Computed values

DFT-r2SCAN gives monoclinic NpCd2MgO6 (P21/c) a calculated band gap of 2.1 eV.
DFT-r2SCAN gives tetragonal Ag5Zr3 (P4/mmm) a wavelength (dip in reflectance) of 740 nm and a reflectance (dip in reflectance) of 66 %.
r2SCAN+rVV10 predicts that rhombohedral La8Ge3AsTe4 (R-3m) has a volume of 32 Å³ per atom.
DFT-r2SCAN predicts that inverse perovskite InSc3C has an interband ε2 (0.5 eV) of 23, an interband ε2 (0.75 eV) of 18, an interband ε2 (1 eV) of 16, an interband ε2 (1.25 eV) of 14, an interband ε2 (1.5 eV) of 15 and an interband ε2 (2 eV) of 13.
r2SCAN+rVV10 gives hexagonal HfLa3Sb5 (P63/mcm) an absorption of a small sphere in water (400 to 700 nm) of 12 μm²/μm³ and an absorption of a small sphere in water (700 to 1350 nm) of 4.6 μm²/μm³.
DFT-r2SCAN gives monoclinic NiCo3As4 (Pm) an electrons per atom (filled shells, Co 3d) of 7.9, a band centre from the Fermi level (filled shells, Co 3d) of -2.25 eV, an electrons per atom (filled shells, Ni 3d) of 8.8, a band centre from the Fermi level (filled shells, Ni 3d) of -2.68 eV, an electrons per atom (filled shells, As 4s) of 1.7 and a band centre from the Fermi level (filled shells, As 4s) of -12.09 eV.
DFT-HSE06 gives monoclinic BiNaO2 (C2/c) a calculated band gap of 2.0 eV.
DFT-r2SCAN gives Sr6Rh2Pt (P-31m) an interband ε2 (0.5 eV) of 28, an interband ε2 (0.75 eV) of 24, an interband ε2 (1 eV) of 26, an interband ε2 (1.25 eV) of 19, an interband ε2 (1.5 eV) of 16 and an interband ε2 (2 eV) of 9.2.